Calculated properties

Task: estimate the v2-sregTM result for B2 NiMn (Pm-3m).
Answer: electronic DOS in a window of about ±0.2 eV centered on the Fermi energy 0.763 states/eV per atom, ⟨v_F⟩ 3.118 10⁵ m/s, electron spin polarization in an energy window around E_F -62.56 % and max. atomic spin moment m_s 3.528 μB

Q: What does r²SCAN+D3(BJ) give for triclinic C₁₀H₆Br₂AgI₄N₂ (P-1, no. 2)?
A: The density is 3.378 g/cc, the average nearest-neighbor distance is 1.475 Å, the length of lattice vector a is 6.685 Å, the lattice constant b is 8.757 Å, the unit-cell parameter c is 8.788 Å and the average Ag-site bond length (2 nearest neighbors) is 2.176 Å.

Q: What does MACE-MPA-0 (machine-learned potential) give for hexagonal Ba₅As₃ (P6₃/mcm, no. 193) ((0001) biaxial strain, ε = +4.5%)?
A: The atomic volume is 39.7 A^3/atom.

Task: estimate the r²SCAN+rVV10 result for CS2 (Pnma).
Answer: hole conductivity effective mass (directional harmonic mean) 2.202 m_0

Task: estimate the MACE-MPA-0 (machine-learned potential) result for tetragonal AlGaRh₄Sc₂ (P4/mmm, no. 123).
Answer: bulk modulus B 173 GPa

Q: What does PBEsol give for tetragonal BiCu₂Sr₂Sb (P-4m2, no. 115)?
A: The atomic volume is 25.6 A^3/atom.

Task: estimate the r2SCAN result for tetragonal Ga₄CuIr₃La₂ (P-4m2, no. 115) ((110) biaxial strain, ε = +1%).
Answer: electronic DOS in a window of about ±0.2 eV centered on the Fermi energy 0.676 states/eV per atom, ΔE vs. the undeformed cell 0.809 meV/atom and average in-plane stress (tensile positive) 0.797 GPa

Q: What does PBEsol+DMFT give for monoclinic Co₂Au₂TeO₆ (C2/m, no. 12) (biaxially strained by +4.5% in the (010) plane, cell otherwise fixed)?
A: The calculated electronic band gap is 0.29 eV.

Q: What does r²SCAN-L give for trigonal MoY₂Sr₃O₉ (P-3m1, no. 164) (with the lattice vectors of Ba₃Y₂MoO₉)?
A: The electron effective mass is 0.91 m_0.

Task: estimate the PBEsol result for rhombohedral HgKN₃O₆ (R3, no. 146).
Answer: atomic volume 14.7 A^3/atom

Q: What does PBEsol give for monoclinic PtFe₂ (C2/m, no. 12) (external pressure of 3 GPa)?
A: The calculated electronic band gap is 0.00 eV.

Task: estimate the PET-MAD-S 1.6 (machine-learned potential) result for tetragonal InLaMg₂Si (I4mm, no. 107).
Answer: ΔH_f -0.49 eV atom⁻¹